Computed values

We ran PBEsol on HSE06 geometries on an O vacancy with added N (charge +2; spin moment 1 μB; 0.3 Å into the amorphous SiO2 from the interface; nearest its centre are N at 0.0 Å, O at 1.4 Å and Si at 1.8 Å) in a stack of monoclinic HfO2(001) on amorphous SiO2 (remark: atoms' shifts narrowly missed their lab check; one small model of the interface; includes a wider rearrangement of the stack; atoms move off their sites) and found that its initial-state O 1s XPS shift produced by the defect at a single atomic site 1.4 Å from its center is 2.28 eV, its initial-state Si 2p XPS shift produced by the defect at a single atomic site 1.8 Å from its center is 0.74 eV, its initial-state Hf 4f XPS shift produced by the defect at a single atomic site 2.3 Å from its center is 0.52 eV, its initial-state O 1s XPS shift produced by the defect at a single atomic site 2.5 Å from its center is 1.36 eV, its initial-state O 1s XPS shift produced by the defect at a single atomic site 2.6 Å from its center is 0.97 eV and its initial-state O 1s XPS shift produced by the defect at a single atomic site 2.8 Å from its center is 0.70 eV.
We ran PBEsol on HSE06 geometries on an O vacancy with added F (charge +1; 0.7 Å into the amorphous Al2O3 from the interface; nearest its centre are F at 0.0 Å, Al at 1.9 Å and Al at 1.9 Å) in a stack of amorphous Al2O3 on amorphous InGaZnO4 (remark: atoms' shifts narrowly missed their lab check; one small model of the interface; includes a wider rearrangement of the stack) and found that its change in O 1s binding energy on introducing the defect (initial-state model, single atom, higher in value of 2 kinds of site 3.2 Å from the defect centre) is 0.69 eV, its initial-state Al 2p XPS shift produced by the defect at a single atomic site 3.2 Å from its center is 0.40 eV, its initial-state In 3d XPS shift produced by the defect at a single atomic site 3.4 Å from its center is 0.42 eV and its initial-state Al 2p XPS shift produced by the defect at a single atomic site 3.4 Å from its center is 0.19 eV.